Simulation summary

Q: What does r2SCAN+rVV10 give for the reaction N-H* + SiMe3(NMe2) → N-SiMe3* + HNMe2 (SiMe3(NMe2) = (dimethylamino)trimethylsilane) on NH-covered TiN(111) with one group on every site that the next nitrogen layer would occupy (surface cell area 0.93 nm²)?
A: The Bader charge of the reacting H atom at the transition state is 0.47 e and the Bader charge of the reacting Si atom at the transition state is 2.84 e.

Q: What does harmonic transition-state theory on rev-vdW-DF2 give for the reaction of adsorbed Al(CH₃)₃ with adsorbed RhCl₃ to form adsorbed Al(CH₃)₃Cl and RhCl₂ on Rh(111) (remark: this method missed its lab check on barriers; a pose with a barely broken bond is lower; close to its periodic image, so may depend on the cell's size; only an estimate, as no saddle converged; further bonds break past the saddle)?
A: The log10 of the backward rate constant in s⁻¹ (300 °C, per site at unit coverages) is 13.1.